{"formula": "niobium tungsten oxide NbWO₄", "sg": "P6̄m2", "case": "Bi_W defect, (0001)-oriented, in-plane biaxial strain of +1.5%, 1 of 4 sites doped", "xc": "PBE+D3(BJ)", "lattice constant a [Å]": 2.935, "cell parameter along the c axis [Å]": 9.812, "average nearest-neighbor distance at the 6-coordinate dopant site [Å]": 2.301, "relative change in mean atomic volume [%]": 0.189}
{"formula": "tungsten iridium oxide WIrO₄", "sg": "I4₁md", "case": "neutral Vac_W defect, relative to the pure elements, supercell of 24 atoms", "xc": "DFT-r2SCAN", "ΔE_f [eV]": 3.4}
{"formula": "Zr₂CN (110)", "sg": "P4/mmm", "case": "9.3-Å-thick slab", "xc": "AM05", "density of states N(E) averaged over approximately E_F ± 0.2 eV [states/eV per atom]": 0.204}
{"formula": "α-vanadium pentoxide (010)", "case": "11.6-Å-thick slab", "measured": "bulk V2O5 (orthorhombic, Pmmn): optical gap 2.2 eV (single crystal, optical absorption edge)", "xc": "DFT-r2SCAN", "computed energy band gap [eV]": 1.4}